compound, system, functional, result
otherwise H-covered Si(001)-(2×1) with SB steps (nonrebonded), "reaction SiH3CH3(g) → SiH2CH3* + H* (dissociative adsorption) at two neighbouring atoms of a step's edge (bare Si and bare Si), surface cell area 4.73 nm²", r2SCAN+rVV10, "zero-point energy correction to the activation energy from the adsorbed state -0.04 eV; zero-point vibrational energy (ZPVE) correction to the TS energy, relative to the separated reactants -0.02 eV; change in the pre-reaction adsorption energy on including ZPE 0.02 eV; ΔZPE of reaction (separated reactants → product) 0.05 eV"
α-cristobalite SiO2(101) surface with a coverage of 4.9 F/nm², "etch step (*O)2SiF2 + CF4(g) → (*O)SiF3 + *OCF3 (CF4 breaking the Si-O back bond; once the site has reacted with 1 HF), 1.63 nm² supercell", r2SCAN+rVV10, "ZPE correction to the activation energy from the adsorbed state -0.02 eV; zero-point vibrational energy (ZPVE) contribution to the transition state energy relative to isolated reactants 0.00 eV; ZPE(adsorbed reactant state) − ZPE(separated reactants) 0.02 eV; ΔZPE of reaction, from isolated reactants to product 0.04 eV"